Calculated properties

Compound & System & Method & Remark & Quadrupole coupling C_Q of ¹⁷O [MHz] \\
\hline
amorphous In-Ga-Zn-O (In:Ga:Zn = 2:2:1) & O atom (bonded to 3 In at 2.04 to 2.11 Å), defect-free, quenched sample 4 & LAK on r2SCAN geometries & such values missed their lab check; a learned potential made the glass & 2.84 \\